Simulation summary

We ran rev-vdW-DF2 on the splitting of Al(CH3)BrCl* into AlBrCl* and CH3* on the Al3Ti(110) surface with aluminum as the outermost layer and found that its transition-state Al–C bond length for the bond being broken is 2.60 Å, its absolute value of the transition-state imaginary frequency, frozen slab is 71 cm-1, its q_Bader(ads) at the TS is -1.31 e and its ΔZPE‡ (forward) is -0.01 eV.